Si0.5Ge0.5(100)-(2×1), with one Cl on each dimer atom, reaction Cl* + Ge2H6 → H* + GeH2(GeH3)Cl, 1.22 nm² cell; rev-vdW-DF2//r2SCAN+rVV10 (remark: not checked against measurements; one random arrangement of the alloy); energy of the adsorbed products relative to the separated reactants 0.07 eV; overall reaction energy, separated reactants to separated products 0.21 eV; gaseous product desorption energy 0.14 eV
elementary step SiF2CH3* + * → CH3* + SiF2* on Si-terminated TaSi2(10-12); rev-vdW-DF2 (remark: not checked against measurements); surface reaction energy ΔE, each adsorbate in its own cell 0.11 eV
surface reaction AlH2I_ads → AlH2_ads + I_ads on single-crystal Cu(111); optB88-vdW//rev-vdW-DF2 (remark: this method puts whole depositions too far uphill); surface reaction energy ΔE, each adsorbate in its own cell 0.06 eV
bare Mo(110) surface, reaction Mo(cht)(CO)3 → Mo(cht)(CO)2* + CO* (Mo(cht)(CO)3 = tricarbonyl(cycloheptatriene)molybdenum) at a full inhibitor layer of 3-hexyne (bound by hexyne → C6H9* + ½ H2; 3.3 per nm²), less one molecule per cell,, supercell area of 1.54 nm²; r2SCAN+rVV10 (remark: not checked against measurements; a spectator ligand has slipped on or left its metal); energy of the adsorbed products relative to the separated reactants -3.09 eV